{"formula": "RbMoO3(IO3)", "sg": "Pna21", "case": "C on O's site, site 4a at 0.06 0.52 0.97, in equilibrium with the phases into which the crystal would decompose", "xc": "r2SCAN with HSE06 band edges", "ΔEf(q = +4) with the Fermi energy at the VBM [eV]": -0.27}
{"formula": "Sr3O5C", "sg": "I4/mcm", "case": "Cl_O defect, crystallographic site 16l, frac. coords. 0.12 0.62 0.33, growth regime where the defect forms most easily", "xc": "r2SCAN with HSE06 band edges", "ΔEf(q = +1) with the Fermi energy at the VBM [eV]": -1.12}